DFT results

Task: estimate the r²SCAN result for CsMoO6Sb [Ima2, no. 46].
Answer: electron effective mass along c 3.0 m₀, electron effective mass along [010] 5.8 m₀ and conduction-band effective mass along a 9.0 m₀

Task: estimate the r²SCAN result for Na3ErSc2Se6 [C2/m].
Answer: me* (DOS) 1.6 m₀, effective density of states in the conduction band at 300 K 5.3e+19 per cm³, energy difference between the first and second conduction bands 0.19 eV, effective mass of holes 0.65 m₀, hole density-of-states effective mass 1.4 m₀ and effective DOS Nv (T = 300 K) 4.1e+19 per cm³